Simulation summary

- monoclinic HfO2(001) hydroxylated to 7.6 bridging OH/nm², reaction O-TaCl4* + H2O → O-TaCl3(OH)* + HCl (co-reactant's ligand exchange; following O-H* + TaCl5 → O-TaCl4* + HCl; the grafted Ta is bonded to two O of the surface), 1.06 nm² cell: transition-state theory on HSE06-D3(BJ)//r2SCAN+rVV10 (remark: r2SCAN+rVV10 missed its lab check on barriers; a higher saddle may lie on the way; the barrier may be largely the molecule's release from another site; the products lie above the transition state) log10(r/s⁻¹) per free site from the gas at 1 Torr and 300 °C 2.9, log10(r/s⁻¹) per free site from the gas at 1 Torr and 400 °C 3.0, log10(k_f/s⁻¹) at 100 °C starting from the adsorbed pre-reaction complex -1.3, log10(k_f/s⁻¹) at 200 °C starting from the adsorbed pre-reaction complex 2.0, log10(k_f/s⁻¹) at 300 °C starting from the adsorbed pre-reaction complex 4.2, log10(k_f/s⁻¹) at 400 °C starting from the adsorbed pre-reaction complex 5.7